Simulation summary

According to PBEsol, Zr₄C₃P [Pm3̄m] has an E_form of -0.86 eV per atom. According to PET-MAD-S 1.6 (machine-learned potential), K2LiIrCl6 [I4/m] has an E_form of -1.62 eV per atom. At the MACE-MPA-0 (machine-learned potential) level, AlNiIrTa [R3m] (remark: doubtful) shows an E_form of -0.58 eV per atom. According to LAK, Rb2CdZrO4 [I-4] (remark: doubtful: it includes the strain energy of another functional's geometry) has an E_form of -2.36 eV per atom. According to LDA, AgSi [Immm] (remark: doubtful: it includes the strain energy of another functional's geometry) has an E_form of 0.23 eV per atom. According to PET-OMat-S (machine-learned potential), Zn₃Zr₂Hf [P4/mmm] has an E_form of -0.26 eV per atom. According to HSE06, AgRaSF [P4/nmm] has an E_form of -2.10 eV per atom. At the mBEEF level, AuTa₄SiC₂ [P6̄m2] shows an E_form of -0.46 eV per atom. At the MACE-MPA-0 (machine-learned potential) level, AlSrN [P4/nmm] shows an E_form of -0.69 eV per atom. At the r2SCAN level, Tl₂LaAcSe₄ [P2/m] shows an E_form of -1.66 eV per atom. At the TPSS level, yttrium niobate (YNbO₄) [I4₁/amd] (remark: doubtful: it includes the strain energy of another functional's geometry) shows an E_form of -2.98 eV per atom. According to LDA, ZnCP₂ [C2/m] (remark: doubtful: it includes the strain energy of another functional's geometry) has an E_form of 0.60 eV per atom. According to r2SCAN, tetragonal strontium tungstate has an E_form of -2.89 eV per atom. When it is measured, the formation enthalpy is -393 kcal/mol (298 K). At the r2SCAN level, InPdZr₂ [P4/mmm] shows an E_form of -0.52 eV per atom. At the PET-OMat-S (machine-learned potential) level, WTaN₂ [Cmc2₁] shows an E_form of -0.73 eV per atom. At the HSE06+D3(BJ) level, ordered CdBr₀.₂₅Cl₁.₇₅ [Pm] shows an E_form of -1.29 eV per atom. At the r2SCAN level, AlAgPdHf [F4̄3m] shows an E_form of -0.48 eV per atom. At the r2SCAN level, AlAg₃B₈ [P6/mmm] shows an E_form of 0.34 eV per atom. According to WC, Ba3Cu2Cd2As4 [P-3m1] has an E_form of -0.72 eV per atom. At the RPA@r²SCAN level, TaTi₂C₃ [P3̄m1] (remark: doubtful: it includes the strain energy of another functional's geometry) shows an E_form of -0.90 eV per atom. At the r2SCAN level, ordered Mg₀.₅Cd₀.₅Te [Pm] shows an E_form of -0.75 eV per atom. According to MACE-MPA-0 (machine-learned potential), Be3ZnSeTe3 [Pm] has an E_form of -0.46 eV per atom. According to AM05, Zn₃Ni₂Nb [P4/mmm] has an E_form of -0.19 eV per atom. At the vdW-DF3-opt2 level, ordered AlAs₀.₈Sb₀.₂ [Imm2] shows an E_form of -0.44 eV per atom. According to SevenNet-0 (machine-learned potential), PdAuNb [Cmme] has an E_form of -0.17 eV per atom. According to optB88-vdW, scheelite-type lutetium arsenate has an E_form of -2.58 eV per atom. According to LDA, Zr₂CP [R3̄m] has an E_form of -1.18 eV per atom. At the SevenNet-0+D3(BJ) (machine-learned potential) level, Al₂CaSrSi₂O₈F₂ [C2] shows an E_form of -3.24 eV per atom. At the r²SCAN+rVV10 level, NiIr₂Ba [R3m] shows an E_form of -0.13 eV per atom. According to OFR2, H2P2ZrO6 [P-3m1] (remark: doubtful: it includes the strain energy of another functional's geometry) has an E_form of -2.12 eV per atom. According to PET-OMAD-S (machine-learned potential), Ag₈BC₃ [Pm3̄m] has an E_form of 1.28 eV per atom. At the r2SCAN level, La2CuNi2 [Immm] shows an E_form of -0.24 eV per atom.